HSE06 run on K2AcUSe4 in P2/m finished: calculated Eg = 1.14 eV
r2SCAN run on Zr4GeSb7 in Pm finished: incompressibility = 93 GPa
r2SCAN+rVV10 run on K6Br2Cl3F in C2/m finished: electron effective mass at 21° from the normal to the ab plane = 0.45 mₑ, electron effective mass along the b axis = 0.47 mₑ, electron effective mass along [10−1] = 0.47 mₑ
r2SCAN run on Ba9Nb10O30 in P-1 finished: mean atoms-in-molecules (AIM) charge on Ba = 1.57 e, mean atoms-in-molecules (AIM) charge on Nb = 2.55 e, mean atoms-in-molecules (AIM) charge on O = -1.32 e
r2SCAN run on La3Pt4Ga2 in C2/m finished: formation energy = -1.15 eV/atom
r2SCAN run on HfZr2Fe4As4 in Pm finished: DOS at EF = 0.28 per eV per atom
r2SCAN run on Y2Pd2Ge3 in Cmcm finished: dip position in the reflection spectrum = 660 nm, minimum reflectance of the dip = 46 %
r2SCAN+rVV10 run on (N2H5)2(C2N8) in P-1 finished: me* (DOS) = 6.0 mₑ, effective density of states for electrons at T = 300 K = 3.7e+20 cm⁻³, energy difference between the first and second conduction bands = 0.28 eV, mh* = 2.8 mₑ, effective hole mass for density of states calculations = 5.5 mₑ, NV (300 K) = 3.2e+20 cm⁻³
HSE06 run on SnNbF6 in C2/m finished: largest unsigned sphere-projected magnetic moment among niobium sites = 0.50 μ_B
r2SCAN+rVV10 run on Ag3TeSe3Br in R3m finished: me* (DOS) = 0.23 mₑ, effective density of states for electrons at T = 300 K = 2.7e+18 cm⁻³, energy difference between the first and second conduction bands = 0.29 eV, mh* = 0.90 mₑ, effective hole mass for density of states calculations = 0.85 mₑ, NV (300 K) = 2e+19 cm⁻³
r2SCAN run on NaAgZnCl4 in Imma finished: mean Bader atomic volume of sodium = 9.0 Å^3, mean Bader atomic volume of silver = 19.6 Å^3, mean Bader atomic volume of zinc = 12.9 Å^3, mean Bader atomic volume of chlorine = 30.1 Å^3
r2SCAN run on Rb2B12H12 in Fm-3 finished: E_above_hull = 0.0 meV/atom, cohesive energy = 4.41 eV/atom, crystallographic density Dx = 1.63 g/cc
r2SCAN run on ordered Sc2PSe0.5S0.5 in I-4m2 finished: Sc-3d N(EF) per eV per Sc atom = 0.63, P-3p N(EF) per eV per P atom = 0.066, Se-4p N(EF) per eV per Se atom = 0.059, S-3p N(EF) per eV per S atom = 0.053
r2SCAN+rVV10 shifted to the HSE06 gap run on Rb7K5O6 in Amm2 finished: calculated absorption onset relative to the band gap = 0.27 eV, lowest photon energy with direct absorption coefficient α_dir ≥ 10 μm⁻¹ = 2.90 eV, 589 nm absorption coefficient due to k-conserving transitions = 1.5 per μm, ideal PCE at 0.5 μm absorber thickness (direct transitions only) = 17.8 %
r2SCAN+rVV10 run on Ba2TaS4 in I4/mmm finished: density of states at the Fermi energy including spin-orbit interaction = 0.28 per eV per atom
r2SCAN run on TiTaMoAl in P4mm finished: density of states at the Fermi energy including spin-orbit interaction = 0.49 per eV per atom
r2SCAN run on BaIr2GeB in I4mm finished: dNN(Ir–B) = 2.12 Å, dNN(Ir–Ge) = 2.46 Å, dNN(Ba–Ge) = 3.38 Å
HSE06 run on double perovskite Ba2NiMoO6 in Fm-3m finished: calculated direct band gap = 3.77 eV
r2SCAN run on TaCrSi2 in Pbam finished: dNN(Cr–Si) = 2.34 Å, minimum Si–Si interatomic distance = 2.36 Å, dNN(Ta–Si) = 2.62 Å
r2SCAN run on ordered HfGa1.5Al1.5 in Pmmm finished: mean Bader atomic volume of hafnium = 15.7 Å^3, mean Bader atomic volume of gallium = 19.2 Å^3, mean Bader atomic volume of aluminum = 14.8 Å^3
r2SCAN+U+rVV10 run on Fr4MnSb2Cl12 in R-3m finished: effective mass of holes in the a–b plane = 1.0 mₑ, hole effective mass along c = 32 mₑ
r2SCAN run on LaCu2Al in P63/mmc finished: unscreened plasma energy of the conduction electrons = 4.17 eV, minimum unscreened ħω_p over polarizations = 3.16 eV, position of the lowest plasmon resonance = 12.35 eV, LSPR quality factor −ε′/ε″ (λ = 633 nm) = 0.72, total solar absorptance of an opaque surface = 37 %, visible light transmission (VLT) through a 10 nm film = 36 %
r2SCAN+rVV10 run on RbNaIrCl6 in P312 finished: valence-band separation Ev1 − Ev2 within the VBM spin channel = 0.00 eV
r2SCAN run on BaPtAg2 in R3m finished: elastic constant C11 = 111 GPa, elastic constant C12 = 53.6 GPa, elastic constant C13 = 19.9 GPa, elastic constant C33 = 81.8 GPa, elastic constant C44 = 10.3 GPa, elastic constant C14 = 2.9 GPa
r2SCAN+rVV10 run on RbCoTiTe3 in P21/m finished: formation energy = -0.75 eV/atom
r2SCAN run on Ru2MnGa in P4/mmm finished: mean atomic volume = 13.4 A^3/atom
r2SCAN run on HoNiC2 in Amm2 finished: minimum C–C interatomic distance = 1.37 Å, dNN(Ni–C) = 1.92 Å, dNN(Ho–C) = 2.61 Å
HSE06 run on LaCu3S3 in R-3 finished: calculated Eg = 2.01 eV
r2SCAN run on Rh2AuGa in P4/mmm finished: worst-axis ρ0λ = 14.3 ×10⁻¹⁶ Ω m²
r2SCAN run on LaNi3Cu2 in P6/mmm finished: formation energy = -0.22 eV/atom [lab value: formation enthalpy = -128.3 kJ/mol (298 K)]
r2SCAN run on Mn3Ir5 in Cmmm finished: shear modulus G = 156 GPa, modulus of elasticity in tension = 388 GPa, Poisson's coefficient ν = 0.24, crystallographic density Dx = 17 g/cc, K = 248 GPa, universal elastic anisotropy (AU) = 0.41
r2SCAN+rVV10 run on KLuPo2 in R-3m finished: E_above_hull = 0.0 meV/atom, cohesive energy = 3.88 eV/atom, crystallographic density Dx = 7.26 g/cc, SOC-corrected formation energy = -1.178 eV/atom